Simulation summary

At the PBE0-D3(BJ)//ωB97X-D3(BJ) level, the gas-phase dissociative ionization e⁻ + AlMe2(OH2) → AlMe2⁺ + H2O + 2 e⁻ (remark: not checked against measurements) shows a thermochemical threshold at 0 K of 6.71 eV.
According to B2GP-PLYP-D3(BJ)//ωB97X-D3(BJ), the gas-phase dissociative ionization e⁻ + SiH2(OMe)2 → SiH(OMe)2 + H⁺ + 2 e⁻ (remark: not checked against measurements) has a thermochemical threshold at 0 K of 17.52 eV.
According to B2GP-PLYP-D3(BJ)//ωB97X-D3(BJ), the gas-phase dissociative electron attachment e⁻ + Sn(tBu)(NMe2)3 → Sn(tBu)(NMe2)2⁻ + NMe2 (remark: not checked against measurements) has a thermochemical threshold at 0 K of 0.51 eV.
At the ωB97M-V//ωB97X-D3(BJ) level, the fragmentation of gaseous B(NH₂)₃ into B(NH₂)₂ and NH₂⁻ upon electron capture (remark: not checked against measurements) shows a thermochemical threshold at 0 K of 4.75 eV.
According to ωB97M-V//ωB97X-D3(BJ), the gas-phase dissociative electron attachment e⁻ + GaH3(OMe2) → GaH2(OMe2)⁻ (as loosely held pieces) + H (remark: not checked against measurements) has a thermochemical threshold at 0 K of 2.61 eV.
According to CCSD(T)//ωB97X-D3(BJ), the electron-attachment-induced cleavage of vapor-phase SnOBr₂ into neutral SnOBr and the atomic bromine anion (remark: not checked against measurements) has a thermochemical threshold at 0 K of -0.80 eV.
At the B2GP-PLYP-D3(BJ)//ωB97X-D3(BJ) level, the gas-phase electron-impact dissociative ionization HfHCl₃ + e⁻ → Cl⁺ + HfHCl₂ + 2e⁻ (remark: not checked against measurements) shows a thermochemical threshold at 0 K of 18.31 eV.
According to PBE0-D3(BJ)//ωB97X-D3(BJ), the O-loss channel forming ReO₂H⁻ in DEA to gaseous ReO₃H (remark: not checked against measurements) has a thermochemical threshold at 0 K of 4.14 eV.